First-principles data

Within r2SCAN on r2SCAN+rVV10 geometries, a Si atom (in Cl5Si2; bonded to 2 Cl and Si, and to O of the surface) of the adsorbed product of the step O-H* + Si2Cl6 → O-Si(SiCl3)Cl2* + HCl (SiCl3 = trichlorosilyl) on amorphous Al2O3 with 7.2 OH per nm² (coverage 0.90 per nm²) (remark: one small patch, and a learned potential made the glass; the surface is metastable, as it has a lower form; the product may have lower forms) is found to have a Bader charge of Si (ground state) of 2.50 e, a Bader charge of Si (with the core hole, counting its charge) of 1.72 e and an adsorbate's gain of Bader electrons with the core hole (which overstates the charge transfer) of 0.26.

A surface Si atom (bonded to O, Si and Ge, and to C of the adsorbate; 1.5 Å below the adsorbate-free surface's top heavy atom) beside reacted hexafluorobutadiene (inserted into a surface Ge-Si bond) on dimerized (100) face of Si0.5Ge0.5, each dimer carrying OH on its silicon atom and H on its germanium atom, with the OH groups zigzagging from side to side along the row (coverage 0.82 per nm²) was studied in r2SCAN on r2SCAN+rVV10 geometries (remark: one random arrangement of the alloy; other products may be lower), where its Bader charge of Si (ground state) equals 1.48 e and its Bader charge of Si (with the core hole, counting its charge) equals 0.66 e.

Within r2SCAN on r2SCAN+rVV10 geometries, a surface Si atom (bonded to 4 Ni and Si, and to N of the adsorbate; 0.1 Å above the adsorbate-free surface's top heavy atom) beside intact adsorbed SiH3(NEt2) on clean NiSi(010) slab (Miller indices referred to the Pnma cell with b shortest) (coverage 0.89 per nm²) (remark: the thin slab distorts; the surface is metastable, as it has a lower form) is found to have a Bader charge of Si (ground state) of 0.78 e and a Bader charge of Si (with the core hole, counting its charge) of 0.03 e.

Within r2SCAN on r2SCAN+rVV10 geometries, a surface Si atom (bonded to 3 C, and to C of the adsorbate; 0.1 Å below the adsorbate-free surface's top heavy atom; Si-C 1.82 to 1.92 Å, Si-adsorbate C 1.91 Å) beside intact adsorbed aniline on bare 4H-SiC(11-20) (coverage 0.93 per nm²) is found to have a Bader charge of Si (ground state) of 2.74 e and a Bader charge of Si (with the core hole, counting its charge) of 1.69 e.